DFT results

formula  symmetry  system  method  remark  result
AlNbO4  #60  under biaxial strain of +1.2% in the (001) plane  PBE0  -  computed band gap 4.95 eV
ordered Sc0.5Al0.5N  #123  +4.5% [100]/[001] shear strain  vdW-DF-C09  -  computed smallest direct gap 0.476 eV
Li2SrTa2S7  #139  4 GPa  DFT-PBE  -  change in volume -8.502 %
Li2TiMoO6  P4/mmm  at 10 GPa  DFT-r2SCAN  doubtful  density of states within about 0.2 eV of the Fermi level 0.042 states/eV per atom
Mn6O  #162  uniaxially strained by +0.5% along [0001]  DFT-r2SCAN  -  volume 9.9 Å³/atom
ordered PbZr0.5Ti0.5O3  #99  -  GLLB-SC  doubtful  mean electron mass 1.09 m_e
ordered Mg0.5Cd0.5Se0.5Te0.5  #25  -  DFT-PBEsol  -  lowest optical phonon at the zone centre (negative if imaginary) 44.12 cm⁻¹
ordered Zr0.5Ti0.5S1.5Se0.5  #156  +3.6% [1-100]/[0001] shear strain  vdW-DF-C09  -  energy relative to the unstrained cell 1.633 meV/atom; shear stress 0.726 GPa